Computed values

Calculations on an In atom (bonded to 5 O; 3.29 Å from the defect) at an O vacancy (charge +2; the missing O was bonded to 2 Ga and 3 Zn; nearest metals Zn at 2.1 Å, Ga at 2.2 Å, Zn at 2.4 Å, Zn at 2.4 Å and Ga at 2.8 Å) in InGaZnO₄ (amorphous, low density, 5.53 g/cm³) with r2SCAN (remark: such values missed their lab check, which had only other elements; a learned potential made the glass; includes a lasting rearrangement of the glass) yield an indium-115 quadrupolar coupling C_Q of 185 MHz and a quadrupolar asymmetry of 0.86.